Simulation summary

amorphous SiO2 with 4.1 OH/nm², reaction O-H* + O-Hf(NEt2)3* → (O)2Hf(NEt2)2* + HNEt2 (later ligand exchange; following O-H* + Hf(NEt2)4 → O-Hf(NEt2)3* + HNEt2; the grafted Hf is bonded to one O of the surface), 1.45 nm² simulation cell | transition-state theory on ωB97M-V//r²SCAN+rVV10 (remark: r2SCAN+rVV10 missed its lab check on barriers; may be largely strain; one patch of a glass that a learned potential made) | log10 of the rate constant in s⁻¹ at 100 °C: 11.2 | log10 of the rate constant in s⁻¹ at 200 °C: 11.5 | log10 of the rate constant in s⁻¹ at 300 °C: 11.7 | log10 of the rate constant in s⁻¹ at 400 °C: 11.8
β-Si3N4(0001) surface with 6.0 NH2/nm² and 6.0 NH/nm², reaction N-SiH2I* + NH2 → N-SiHI* + NH3 (hydrogen abstraction by a radical; following N-H* + SiH2I2 → N-SiH2I* + HI; the grafted Si is bonded to one NH of the surface), computational cell spanning 1.50 nm^2 | transition-state theory on HSE06-D3(BJ)//r²SCAN+rVV10 with a ωB97M-V cluster correction (remark: not checked against measurements) | log10(k_f/s⁻¹) at 300 °C starting from the adsorbed pre-reaction complex: 9.9 | log10(k_f/s⁻¹) at 400 °C starting from the adsorbed pre-reaction complex: 10.2
Ge-monolayer-covered Si(001)-(2×1), H-terminated except at the reaction site, reaction GeH2* → Ge* + H2(g) (elimination from an adsorbed fragment; the group's H leaves with one of its own H atoms) bridging neighbouring atoms of two dimers in one row (Ge and Ge), 2.36 nm² simulation cell | transition-state theory on r²SCAN+rVV10 (remark: not checked against measurements; a lower path may exist) | log10 of the rate constant in s⁻¹ at 400 °C: 2.2 | log10 of the rate constant in s⁻¹ at 600 °C: 4.9 | log10 of the rate constant in s⁻¹ at 800 °C: 6.6 | log10 of the rate constant in s⁻¹ at 1000 °C: 7.8
Si(001) surface with a 2×1 surface unit cell and H termination, reaction GaCl3(g) + H* → GaCl2* + HCl(g) (exchange with a surface group; the two bonds swap partners) at a surface Si atom, 2.36 nm² simulation cell | transition-state theory on ωB97M-V//r²SCAN+rVV10 (remark: not checked against measurements) | lg(k/s⁻¹), adsorbed state → TS, at 800 °C: 6.4 | lg(k/s⁻¹), adsorbed state → TS, at 1000 °C: 7.5
fluorinated rutile TiO2(110) surface with 5.2 terminal and 5.2 bridging F atoms per nm², etch step *TiF2 + *O + HF(g) + HF(g) → *TiF2-F + *O-H + HF(g) (HF splitting its H-F bond over TiF2 and O, with a second HF as the proton's relay), reactant geometry around one Ti of the site: r(Ti-O) = 1.86, 1.90, 1.90, 2.02 Å, r(Ti-F) = 1.97, 1.97 Å, in-plane cell area 1.15 nm² | transition-state theory on rev-vdW-DF2//r²SCAN+rVV10 (remark: not checked against measurements; sensitive to the slab's thickness; the surface is metastable, as it has a lower form) | log10 of the rate coefficient in s⁻¹ for crossing the activation barrier from the adsorbed state, 25 °C: -7.3 | log10 of the rate coefficient in s⁻¹ for crossing the activation barrier from the adsorbed state, 250 °C: 0.2 | log10 of the rate coefficient in s⁻¹ for crossing the activation barrier from the adsorbed state, 600 °C: 4.1
clean Si(001)-(2×1) with one Sn substituted at the closest like top-layer site that is not bonded to the reaction site, reaction SiH3CH3(g) → SiH2CH3* + H* (dissociative adsorption) at the two atoms of one dimer (bare Si and bare Si), 2.36 nm² simulation cell | transition-state theory on r²SCAN+rVV10 (remark: this method missed its lab check on barriers) | lg(k/s⁻¹), adsorbed state → TS, at 800 °C: 10.4 | lg(k/s⁻¹), adsorbed state → TS, at 1000 °C: 10.7
otherwise H-passivated Ge(110) surface, reaction SiH2Cl* → SiH* + HCl(g) (elimination from an adsorbed fragment; the group's Cl leaves with one of its own H atoms) at two bonded surface atoms (Ge-SiH2Cl and Ge-H), 1.36 nm² simulation cell | transition-state theory on HSE06-D3(BJ)//r²SCAN+rVV10 (remark: not checked against measurements; the products lie above the transition state) | log10 of the rate constant in s⁻¹ at 300 °C: -9.9 | log10 of the rate constant in s⁻¹ at 400 °C: -6.5 | log10 of the rate constant in s⁻¹ at 500 °C: -3.9